* NbCa₅O₆ (C2/m, no. 12): SevenNet-l3i5 (machine-learned potential) enthalpy of formation -2.6 eV per atom
* La2N (P4/mmm): DFT (PBEsol) intrinsic resistivity at 300 K 36 μΩ·cm
* TiTaW2Si2 (Fmm2): MACE-MPA-0 (machine-learned potential) V/N 15 A^3/atom
* Ti₂S₃Se (Pm, no. 6): HSE06 hybrid DFT (remark: doubtful) calculated Eg (direct) 0.467 eV
* InSc₃N₄ (Cmmm, no. 65), +3% (001) biaxial strain: DFT (PBEsol) strain energy Es 27.26 meV per atom, mean in-plane normal stress in the tension-positive convention 12.18 GPa
* CuPtMo (P-6m2, no. 187): HSE06 hybrid DFT lowest q = 0 optical phonon frequency ν_opt (minus sign if imaginary) 63.77 cm-1
* InZnMg (P-62m, no. 189): DFT-LDA enthalpy of formation -0.1 eV per atom
* ZnAgSc₂Ba (I4mm, no. 107): r2SCAN+D3(BJ)+SOC N(E) within ~0.2 eV of EF 1.077 states/eV per atom